DFT results

## tetragonal TiAl3 (titanium trialuminide) (I4/mmm), Mg solute, rich limits set by the pure elements or spontaneous vacancies, ignoring other compounds
PBEsol on r2SCAN geometries results
remark: the same calculation in r2SCAN missed its lab check; this route is in doubt
equilibrium activation energy for diffusion by the Al vacancy mechanism, relative to its most stable site (Ti-rich limit): 2.78 eV
activation energy for Al-vacancy-mediated diffusion at equilibrium under Al-rich conditions, referenced to the most stable site: 3.89 eV